| Crystal | Space group | Case | Functional | Result | observed |
|---|---|---|---|---|---|
| scheelite zirconium germanate | - | - | hybrid DFT (HSE06) | calculated least direct gap 5.96 eV | - |
| Na2ZnPtO4 | P2/m | - | DFT (r2SCAN) | volume 10.9 Å³ per atom | - |
| Pt2Sc2O7 | #227 | - | DFT (r2SCAN) | volume 10.9 Å³ per atom | - |
| YGa2 | #191 | element: Ga | PBEsol, harmonic | root-mean-square displacement of Ga along one axis at 298 K by PBEsol 0.112 Å | - |
| As2S5 | Fdd2 | - | evGW0 | calculated band gap 3.87 eV | As2S5 (amorphous): optical gap 2.2 eV (optical absorption edge) |
| LaTiOSe2 | C2/m | - | DFT (r2SCAN) | energy of formation -2.44 eV per atom | - |
| Y6Ir5 | #71 | (001)-oriented surface | r2SCAN+rVV10 | work function 2.97 eV | - |
| magnesium fluoride (MgF2) | #205 | - | DFT (r2SCAN) | lattice thermal conductivity along a at 300 K by the Boltzmann equation in r2SCAN 9.76 W/(m K); lattice thermal conductivity along b at 300 K by the Boltzmann equation in r2SCAN 9.76 W/(m K); lattice thermal conductivity along c at 300 K by the Boltzmann equation in r2SCAN 9.76 W/(m K); free path beyond which half of the heat is carried at 300 K by the Boltzmann equation in r2SCAN 8.8 nm; mean lattice thermal conductivity with one isotope of each element at 300 K by the Boltzmann equation in r2SCAN 9.86 W/(m K); share of the heat-carrying phonons' scattering that is by four-phonon collisions at 300 K by the Boltzmann equation in r2SCAN 6.3 % | MgF2 (P42/mnm): thermal conductivity 21 W/(m K) (single crystal, in the basal plane); MgF2 (rutile, P42/mnm): thermal conductivity 21 W/(m K) (single crystal, along c, 300 K) |
| Ni2CrO2(BO3) | Pbam | - | r2SCAN+U | shear modulus 93 GPa; Young's modulus 242 GPa | - |
| MgMnTe2 | P-4m2 | - | r2SCAN, with PBEsol+U's ε∞ | largest coupling of a longitudinal thickness vibration 0.2 %; largest longitudinal piezoelectric voltage coefficient 33.5 mV m/N; largest harvesting figure e31,f²/ε 0.1 GPa; largest coupling of a shear thickness vibration 0.6 % | - |
| NaCl-type manganese telluride | - | - | r2SCAN+rVV10 | largest atomic moment 4.39 μB; magnetisation 0.00 T; lead of parallel spins over the best other order -84 meV per magnetic atom | MnTe (NiAs type, P63/mmc): ordered moment 5 μB (for Mn) |
| SrSnTeO6 | #149 | - | DFT (r2SCAN) | electronic permittivity 3.23; lowest optical vibration at Γ 127 cm⁻¹; highest vibration at Γ, with the longitudinal shift 708 cm⁻¹ | - |